Calculations on a (10-10) slab of trigonal Zn3Si2GeN6 in P31m (14.0 Å film) with PBE yield an electron affinity χ of 4.5 eV.
Calculations on a two-dimensional structure of monoclinic Pt3SSe5 in Cm (1 layer) with rev-vdW-DF2 (remark: doubtful) yield an electron affinity χ of 4.6 eV.
With PBEsol, we obtain for a (11-20) slab of rhombohedral InAlSe3 in R3c (6.6 Å film) an electron affinity χ of 4.9 eV.
Calculations on a (0001) slab of quartz (SiO2) in P3_221 (5.5 Å film) with PBE yield an electron affinity χ of 4.7 eV. Experiment gives SiO2 (amorphous) an electron affinity of 0.9 eV (298 K).
With revPBE, we obtain for a sheet of Mo3WS4Se4 (remark: doubtful) an electron affinity χ of 4.1 eV.
Calculations on a (110) slab of orthorhombic GaAlAs2 in Pmn2_1 (7.2 Å film) with HSE06@PBE yield an electron affinity χ of 3.6 eV.
Calculations on the (001) surface of GeSiO4 in P21/c (9.4 Å film) with PBE+D3 yield an electron affinity χ of 4.6 eV.
With PBEsol+D3, we obtain for the (100) surface of MgZn4S5 in I-4 (17.1 Å film) an electron affinity χ of 4.2 eV.
Calculations on a two-dimensional structure of monoclinic In3Ga5Se8 in Cm (1 layer) with PBE+D3(BJ) yield an electron affinity χ of 4.1 eV.
Calculations on a (11-20) slab of trigonal InGaN2 in P3m1 (10.1 Å film) with HSE06@PBE yield an electron affinity χ of 4.4 eV.
Calculations on the point defect v_Cl⁰ in a sheet of AlCl3 (32-atom cell) with PBEsol yield an electron affinity χ of 3.7 eV.
Calculations on a (100) slab of orthorhombic In3NAs2 in Imm2 (8.0 Å film) with PBE+D3(BJ) yield an electron affinity χ of 4.3 eV.
With PBEsol, we obtain for a (100) slab of anatase HfO2 (6.0 Å film) an electron affinity χ of 2.6 eV. Measurements on HfO2 (phase not stated) find an electron affinity of 2.5 eV.
With HSE06@PBE, we obtain for a sheet of SbPO4 in P21/m (1 layer) an electron affinity χ of 1.7 eV.
Calculations on the (110) surface of zinc-blende SiGe in F-43m (9.8 Å film, hydrogen-capped) with rSCAN yield an electron affinity χ of 3.4 eV.
With PBEsol, we obtain for a (11-20) slab of trigonal CdHgSTe in P3m1 (8.9 Å film) an electron affinity χ of 4.3 eV.
With LDA, we obtain for a two-dimensional structure of monoclinic Sb4SeSTe4 in Pm (1 layer) (remark: doubtful) an electron affinity χ of 4.5 eV.
Calculations on a two-dimensional structure of rhombohedral Sb2SeTe2 in R3m (2 layers) with HSE06@PBE (remark: doubtful) yield an electron affinity χ of 4.7 eV.
Calculations on a (11-20) slab of layered hexagonal AlN (5.0 Å film) with HSE06 yield an electron affinity χ of 2.7 eV. As measured, AlN (phase not stated) has an electron affinity of 1.9 eV (clean surface, approximate).
Calculations on a (001) slab of diamond cubic Si in Fd-3m (5.4 Å film, hydrogen-capped) with r2SCAN yield an electron affinity χ of 3.3 eV.
Calculations on the (10-10) surface of wurtzite InP in P63mc (3.6 Å film) with PBE yield an electron affinity χ of 3.6 eV. When InP (F-43m) is measured, the electron affinity is 4.4 eV (300 K).
With r²SCAN+D3(BJ), we obtain for a sheet of HfPtSe3Te in Pm (1 layer) (remark: doubtful) an electron affinity χ of 4.9 eV.
With PBEsol+D3(BJ), we obtain for a (11-20) slab of rhombohedral GaAlAsSb in R3m (10.5 Å film) an electron affinity χ of 4.4 eV.
With PBE, we obtain for a (100) slab of orthorhombic CdHgS2 in Pmn2_1 (12.7 Å film) an electron affinity χ of 4.8 eV.
Calculations on a (100) slab of orthorhombic In2TeS in Pmn2_1 (4.2 Å film) with r²SCAN+rVV10 yield an electron affinity χ of 4.3 eV.
Calculations on a (010) slab of orthorhombic K2PtS2 in Immm (13.7 Å film) with LAK yield an electron affinity χ of 3.2 eV.
Calculations on a (11-20) slab of trigonal GaAlN2 in P3m1 (6.3 Å film) with vdW-DF yield an electron affinity χ of 3.5 eV.
With HSE06@PBE, we obtain for the (010) surface of HfMoO5 in Cm (9.6 Å film) an electron affinity χ of 4.8 eV.
Calculations on a two-dimensional structure of rhombohedral In2TeSe in R3m (1 layer) with LDA (remark: doubtful) yield an electron affinity χ of 4.6 eV.
With PBEsol, we obtain for a (11-20) slab of trigonal Cs4RhCuC4 in P-3m1 (8.4 Å film) an electron affinity χ of 1.4 eV.
Calculations on a (110) slab of B3 AlSb (8.7 Å film) with HSE06@PBE yield an electron affinity χ of 3.9 eV. As measured, the (110) surface of AlSb (F-43m) has an electron affinity of 3.6 eV (single crystal, (110) face, 300 K).
With WC, we obtain for the (10-10) surface of w-BN in P63mc (8.8 Å film) an electron affinity χ of 2.7 eV. Experiment gives BN (cubic, F-43m) an electron affinity of -0.3 eV.